Zr5Ge3N (space group P63/mcm) by PET-MAD-S 1.6 (machine-learned potential) -> heat of formation -1.19 eV per atom
Ir<sub>4</sub>Ru<sub>5</sub> (space group I4/mmm, No. 139) by PBEsol -> heat of formation -0.01 eV per atom
Au<sub>3</sub>Ni (space group P4/mmm, No. 123) by r²SCAN -> heat of formation 0.06 eV per atom
In<sub>4</sub>STe<sub>3</sub> (space group Fmm2, No. 42) by r²SCAN -> heat of formation -0.42 eV per atom
Ag<sub>2</sub>Al<sub>6</sub>Co<sub>6</sub>CuIr (space group I4mm, No. 107) by SevenNet-l3i5 (machine-learned potential) (remark: doubtful: it relaxed to a cell whose proportions differ from the given one's by over 8%) -> heat of formation -0.14 eV per atom
AsRhTe (space group Pca2<sub>1</sub>, No. 29) by r²SCAN -> heat of formation -0.56 eV per atom
BTi<sub>2</sub> (space group C2/m, No. 12) by HSE06 -> heat of formation -0.61 eV per atom
GeP (space group R3m, No. 160), sheet, 1 monolayer by PBEsol+D3 (remark: doubtful: it includes the strain energy of another functional's geometry) -> heat of formation 0.07 eV per atom
Ge<sub>6</sub>MgNi<sub>6</sub> (space group P6/mmm, No. 191) by HSE06 (remark: doubtful: it includes the strain energy of another functional's geometry) -> heat of formation -0.28 eV per atom
AgBr<sub>3</sub>ClCs<sub>2</sub>Li (space group P4mm, No. 99) by MACE-MPA-0 (machine-learned potential) -> heat of formation -1.56 eV per atom
B<sub>4</sub>CrFeNb<sub>4</sub> (space group P4/m, No. 83) by HSE06 (remark: doubtful: it includes the strain energy of another functional's geometry) -> heat of formation -0.65 eV per atom
Al6N5As (space group P31m) by WC (remark: doubtful: it includes the strain energy of another functional's geometry) -> heat of formation -1.30 eV per atom
Ni2AuCu (space group I-4m2) by MACE-MPA-0 (machine-learned potential) -> heat of formation 0.07 eV per atom
GaI<sub>4</sub>K<sub>2</sub>Na (space group P2/m, No. 10) by LDA -> heat of formation -1.40 eV per atom
F<sub>2</sub>ORe (space group C2/m, No. 12) by HSE06 (remark: doubtful: it includes the strain energy of another functional's geometry) -> heat of formation -1.79 eV per atom
HfS (space group I41md) by BEEF-vdW (remark: doubtful: it includes the strain energy of another functional's geometry) -> heat of formation -1.48 eV per atom